Calculated properties

At the r²SCAN+rVV10 level, Ba₂BiScO₆ (#225) shows an E_form of -2.76 eV atom⁻¹. According to rev-vdW-DF2, Zr₂TeI₂ (#160) has an E_form of -0.92 eV atom⁻¹. According to r²SCAN, BAs₃N (#1) has an E_form of -0.52 eV atom⁻¹. According to r²SCAN, Ru₃Pt (#164) has an E_form of 0.02 eV atom⁻¹. According to r²SCAN, Ce11BiO24 (P-3m1) has an E_form of -3.47 eV atom⁻¹. At the r²SCAN level, Li5Ag15Po3 (P-3) shows an E_form of -0.30 eV atom⁻¹. At the r²SCAN level, Sc₄Zr₃Pt₈ (#221) shows an E_form of -1.07 eV atom⁻¹. At the r²SCAN level, Li2Pd2Be (I4/mmm) shows an E_form of -0.43 eV atom⁻¹. According to r²SCAN, fluorite-type PtGa₂ has an E_form of -0.63 eV atom⁻¹. According to r²SCAN, Ti₅Ir₄ (#164) has an E_form of -0.82 eV atom⁻¹. At the r²SCAN level, Ta₃Ni₇Sb₂ (#115) shows an E_form of -0.15 eV atom⁻¹. At the r²SCAN level, Hf₂CuAl₃ (#194) shows an E_form of -0.50 eV atom⁻¹. According to r²SCAN, SrLaGaTiO6 (R3) has an E_form of -3.21 eV atom⁻¹. At the HSEsol level, PbCu16Be7Ge7SiTe32 (P1) shows an E_form of -0.24 eV atom⁻¹. At the r²SCAN+rVV10 level, Tl4Cu5Sc9S18 (P31m) shows an E_form of -1.50 eV atom⁻¹. At the r²SCANh level, Cd₁₆Ge₁₆AsN₃₁ (#1) shows an E_form of -0.08 eV atom⁻¹. According to r²SCAN, lithium tetraselenophosphate (Li₃PSe₄) (#31) has an E_form of -0.90 eV atom⁻¹. At the r²SCAN+rVV10 level, CuMgZn8S9I (Pmc21) shows an E_form of -0.93 eV atom⁻¹. According to r²SCANh, Mg₅ScNb₅SiO₂₁ (#1) has an E_form of -3.04 eV atom⁻¹. At the r²SCAN+rVV10 level, Cs₃Pt₂ (#148) shows an E_form of 0.05 eV atom⁻¹. At the GGA-PBEsol level, Sc4Si2N (Pbam) shows an E_form of -0.95 eV atom⁻¹. According to r²SCAN+rVV10, AlAsS₃ (#12) has an E_form of -0.67 eV atom⁻¹. At the HSE06+D3 level, Ca₃Cd₂O₄(OH)F (#166) shows an E_form of -2.34 eV atom⁻¹. According to r²SCAN, LiCa₃ErO₅ (#82) has an E_form of -3.19 eV atom⁻¹. At the r²SCAN+rVV10 level, Ag2Al2Sn3GeS8 (P21) shows an E_form of -0.64 eV atom⁻¹. According to r²SCAN+rVV10, BiSc₃Ge₁₂Se₁₈ (#148) has an E_form of -0.58 eV atom⁻¹. According to r²SCAN, La2RuPdGe2 (P-4m2) has an E_form of -0.77 eV atom⁻¹. According to r²SCAN, Ta₉S (#129) has an E_form of -0.21 eV atom⁻¹. At the r²SCAN+rVV10 level, Ba₇Bi₂O₁₂ (#155) shows an E_form of -2.43 eV atom⁻¹. According to r²SCAN+rVV10, ordered Sr₀.₅Ca₀.₅S (#123) has an E_form of -2.46 eV atom⁻¹. At the r²SCAN level, ScGe₆Te₂ (#166) shows an E_form of -0.37 eV atom⁻¹. According to r²SCAN, Ag3Au(SO4)Te (P213) has an E_form of -0.65 eV atom⁻¹.